1. Ti₃Ta₃Mn₆Ge₅Si (space group Amm2, No. 38): r2SCAN formation energy -0.49 eV per atom
2. Fe9(OH)27·5H2O (space group P1): r2SCAN+U+rVV10 formation energy -1.22 eV per atom
3. Sc2MnAlBi (space group P2/m): r2SCAN+rVV10 (remark: the magnetic order is undecided) magnetic moment 0.65 μB per atom
4. Cs₇(CN)Br₆ (space group Cm, No. 8): HSE06 theoretical band gap 5.72 eV
5. NiGeWO6 (space group Pbcn): r2SCAN+U density 7.46 g/cm³, energy above competing phases 92 meV/atom
6. CoNi intermetallic (space group R3̄m, No. 166): r2SCAN volume 10.6 Å³ per atom
7. beryllium cadmium tin arsenide (BeCdSn₂As₄) (space group I4̄2m, No. 121), (112)-oriented surface: r2SCAN+rVV10 (remark: may be polar) surface energy 0.93 J/m²
8. thallium gallium selenide (TlGaSe₂) (space group I4/mcm, No. 140), reaction: uptake_O2: the RPA on a reaction (on r2SCAN's orbitals) energy given off on taking up O2 by the RPA 4.40 eV per molecule
9. Ti₂Zn₃Sn intermetallic (space group P6₃/mmc, No. 194): r2SCAN magnetic moment 0.00 μB per atom
10. gadolinium copper oxide (GdCu₃O₃) (space group P2/c, No. 13): r2SCAN volume 13.9 Å³ per atom
11. Sr(VO)₂(PO₄)₂ (space group Fdd2, No. 43), bands: r2scan: r2SCAN width W of the frontier d bands 0.35 eV, strongest hopping in the frontier d bands 0.037 eV, spread of the frontier d orbitals' levels 0.00 eV
12. Sc₂PtAl intermetallic (space group P4/mmm, No. 123), (102)-oriented surface: r2SCAN work function 3.73 eV